Calculated properties

rSCAN gives NaLaO2 (space group R-3m) a calculated E_gap of 4.53 eV.

PBE predicts that MgSnZn₂O₄ (space group P-42m) (uniaxially strained by +0.8% along [001]) (remark: doubtful) has an orientationally averaged effective hole mass (harmonic average) of 1.707 m_0.